Simulation summary

At the HSE06 level, a neutral Co-on-Ni antisite in Ti2CoNiSi2 (Pmc21) (24-atom cell) (remark: doubtful: the average over energy may be far from the value at the Fermi level itself, and can even change the other way) shows an average DOS within approximately ±0.4 eV of the Fermi level of 0.494 states/eV per atom.
At the r2SCAN level, Sc3Rh4Cu (R-3m) shows a volume per atom of 15.4 Å^3/atom.
At the HSE06 level, Bi substituting for Ge in TaGe2 (P3212) (1 in 18) shows an average DOS within approximately ±0.4 eV of the Fermi level of 0.260 states/eV per atom.
At the r2SCAN+SOC level, YIr2B2(010) (Fddd) (9.2 Å film) shows a WF of 4.58 eV.
At the PBEsol level, neutral Va(Se) (site 2 of 3) in a sheet of In2Ga2Se3Te (32-atom cell) (remark: doubtful) shows an E_vac − E_VBM of 5.56 eV.
At the optB88-vdW level, Fe(Si) in tetragonal SiS2 (1 in 8) shows a net spin magnetisation per cell of 4 μB and a highest spin magnetic moment among all atomic sites of 2.989 μB.
According to r2SCAN, Ta5Cr (C2/m) has a volume per atom of 17.0 Å^3/atom.
According to PBEsol, IrAu5 (P-1) has a volume per atom of 16.5 Å^3/atom.